DFT results

At the DFT-r2SCAN level, the (122) facet of triclinic NaC6H3O4N2·2H2O (space group P-1) shows a surface energy γ of 0.23 J/m².
At the DFT-r2SCAN level, the (0001) facet of hexagonal Cu1 Se7 Sn1 Y3 (space group P63) (remark: may be polar) shows a surface energy γ of 0.63 J/m².
At the DFT-r2SCAN level, the (211) facet of cubic La2 O4 Sr1 (space group Fd-3m) (remark: may be polar) shows a surface energy γ of 0.97 J/m².
According to r2SCAN+rVV10, the (001) facet of monoclinic Ga1 La2 Ni1 (space group P21/m) (non-spin-polarized) has a surface energy γ of 1.05 J/m².
According to DFT-r2SCAN, the (210) facet of olivine-type calcium thiosilicate has a surface energy γ of 0.65 J/m².
According to DFT-r2SCAN, the (110) facet of aluminate sodalite Ca4Al6O12S (remark: may be polar) has a surface energy γ of 1.51 J/m².
According to DFT-r2SCAN, the (20-1) facet of monoclinic Cu2 Ga2 S1 Se3 (space group C2) has a surface energy γ of 0.49 J/m².
At the r2SCAN+rVV10 level, the (130) facet of tetragonal Au4 F5 Li1 (space group I4) (remark: perhaps lowered by a distortion) shows a surface energy γ of 0.33 J/m².
At the DFT-r2SCAN level, the (112) facet of orthorhombic B1 C1 Mn2 Sc1 (space group Cmcm) shows a surface energy γ of 1.99 J/m².
At the DFT-r2SCAN level, the (012) surface of Sc2NiSi (space group P21/m) (no spin) shows a surface energy γ of 1.38 J/m².
At the DFT-r2SCAN level, the (0001) facet of trigonal barium antimonate (space group P-31m) (remark: may be polar) shows a surface energy γ of 2.11 J/m².
At the DFT-r2SCAN level, the (203) facet of monoclinic Fe6 Ga1 (space group C2/m) shows a surface energy γ of 2.34 J/m².
According to r2SCAN+rVV10, the (001) facet of monoclinic F7 Hf1 Sm1 (space group P21) has a surface energy γ of 0.40 J/m².
According to r2SCAN+rVV10, the (10-12) facet of trigonal Mg5 P4 Sr1 (space group P-3m1) has a surface energy γ of 0.73 J/m².
According to DFT-r2SCAN, the (121) surface of GdCo2B6 (space group Immm) has a surface energy γ of 1.91 J/m².
According to DFT-r2SCAN, the (0001) surface of C14 TiZn2 (space group P63/mmc) has a surface energy γ of 1.76 J/m².
According to DFT-r2SCAN, the (170) surface of MnFeB3 (space group Cmcm) has a surface energy γ of 2.02 J/m².
At the DFT-r2SCAN level, the (103) facet of tetragonal Ag2 Al1 B1 S4 (space group I-4) shows a surface energy γ of 0.61 J/m².
According to DFT-r2SCAN, the (100) facet of orthorhombic Co3 Fe1 Ge1 (space group Cmcm) has a surface energy γ of 2.02 J/m².
According to DFT-r2SCAN, the (151) facet of orthorhombic Ni2 Sc2 Sn1 (space group Cmmm) (non-spin-polarized) has a surface energy γ of 1.48 J/m².
At the DFT-r2SCAN level, the (110) facet of tetragonal Cu3 Ti2 (space group I4/mmm) shows a surface energy γ of 1.83 J/m².
At the DFT-r2SCAN level, the (100) facet of monoclinic Bi2 O10 Se3 (space group C2/c) shows a surface energy γ of 0.38 J/m².
According to DFT-r2SCAN, the (100) surface of Lu6Ni2Ga (space group Immm) (no spin) has a surface energy γ of 1.38 J/m².
According to DFT-r2SCAN, the (31-1) facet of monoclinic Hf1 N4 Y3 (space group C2/m) has a surface energy γ of 1.24 J/m².
According to DFT-r2SCAN, the (110) facet of orthorhombic Pd3 Ti2 (space group Cmcm) has a surface energy γ of 1.85 J/m².
At the DFT-r2SCAN level, the (110) facet of monoclinic Fe1 Mo4 O15 Sr5 (space group C2/m) shows a surface energy γ of 1.27 J/m².
According to DFT-r2SCAN, the (310) facet of sillenite Bi12TiO20 has a surface energy γ of 0.53 J/m².
At the DFT-r2SCAN level, the (100) facet of tetragonal Hg1 K2 Sn1 Te4 (space group I-42m) shows a surface energy γ of 0.20 J/m².
At the r2SCAN+rVV10 level, the (001) facet of monoclinic As3 Sb1 Te6 (space group P21/m) shows a surface energy γ of 0.21 J/m².
At the r2SCAN+U level, the (041) facet of orthorhombic barium manganese fluoride (space group Cmc21) shows a surface energy γ of 0.52 J/m².
At the DFT-r2SCAN level, the (100) facet of tetragonal Mg3 Ni1 (space group P42/mnm) (non-spin-polarized) shows a surface energy γ of 1.07 J/m².
At the DFT-r2SCAN level, the (010) facet of monoclinic Co4 Mn1 Pb6 (space group Cm) (remark: perhaps lowered by a distortion) shows a surface energy γ of 0.43 J/m².